Computed values

We ran r2SCAN on a neutral Va_Rb center (site 2 of 2) in orthorhombic Rb4KI5 (Immm) (30-atom cell) and found that its net spin magnetic moment per cell is 0.998 Bohr magnetons and its largest on-site spin moment is 0.129 Bohr magnetons.

When Pb substituting for Sc in Sc2ZnO4 (Fd-3m) (1 in 8) is calculated with vdW-DF2 (remark: doubtful), the net spin magnetic moment per cell is 0.248 Bohr magnetons and the largest on-site spin moment is 0.055 Bohr magnetons.

We ran PBEsol on a neutral F vacancy (site 3 of 6) in NaCuZr2F11 (P-1) (30-atom cell) and found that its net spin magnetic moment per cell is 1 Bohr magnetons and its largest on-site spin moment is 0.466 Bohr magnetons.

When a N_O center (site 1 of 7) in monoclinic Al2Ti2GeO9 (C2/m) (1 in 18) is calculated with TM, the net spin magnetic moment per cell is 1 Bohr magnetons and the largest on-site spin moment is 0.513 Bohr magnetons.